Formula  System  Theory  Remark  Most stable charge state over the full E_F range of the a-InGaZnO4 bandgap [e]
Al on Ga's site with added H near the interface of amorphous Al2O3 on amorphous InGaZnO4  6.3 Å into the amorphous InGaZnO4 from interface 1  DFT-HSE06  one site in one model; shallow levels aren't counted; includes a wider rearrangement of the stack  1
interstitial H near the a-HfO2/a-InGaZnO4 interface  5.8 Å into the amorphous InGaZnO4 from interface 1, bonded to 1 O at charge +1, bonded to 1 Ga + 1 In + 1 Zn at charge -1  DFT-HSE06  one site in one model; shallow levels aren't counted  1
single oxygen vacancy with 2 extra H near the amorphous SiO2/amorphous InGaZnO4 heterointerface (model 2)  2.3 Å into the amorphous InGaZnO4 from interface 1  HISS  one site in one model; shallow levels aren't counted; the passivant doesn't stay bonded at the defect; the defect moves or rebonds away from this site; its depth differs with its charge  4